Simulation summary

Formula  Space group  System  Theory  Remark  Isotropic ⁵¹V hyperfine coupling a [MHz]  Axial ⁵¹V hyperfine coupling b (A∥ = a + 2b) [MHz]
4H-CSi  P6_3mc  complex of vanadium replacing silicon and a hydrogen interstitial defect, 4H polytype, charge +1, spin 1/2, on the quasi-cubic site of Si, about C1 symmetry, nucleus: V with 1 H at 1.85 Å, 4 C at 1.89 to 2.19 Å and 3 Si at 2.55 to 2.62 Å, part of the defect and with the most spin  HSE06  transition-metal guests' couplings missed their lab check; the orbital term is left out, and may be large  -113  -89.3